Computed values

crystal & case & functional & remark & ²⁷Al Fermi contact coupling A$_{iso}$ [MHz] & ²⁷Al dipolar hyperfine coupling b (A$_∥$ = a$_{iso}$ + 2b) [MHz] \\
\hline
2H-AlN & complex of an yttrium-for-aluminum substitution and a native nitrogen interstitial, charge +1, spin 1, about C1 symmetry, nucleus: Al with 5 N at 1.85 to 2.30 Å, 2.3 Å from the atom with the most spin & DD-PBE0 on HSE06 geometries & the isotropic part lacks core polarization & 4.72 & 2.27 \\
corundum (Al$_2$O$_3$) & complex of a carbon-for-oxygen substitution and a gallium-for-aluminum substitution, charge -1, spin 1/2, about C1 symmetry, nucleus: Al with 5 O at 1.88 to 2.05 Å and 1 C at 1.89 Å, 1.89 Å from the atom with the most spin & DD-PBE0 on HSE06 geometries & the isotropic part lacks core polarization & -20.6 & 3.06 \\